Computed values

At the HSE06 hybrid DFT level, an interstitial gold atom (Au(i)) in α-Al2O3 shows a d_min(Au–O), q = -1 of 2.24 Å.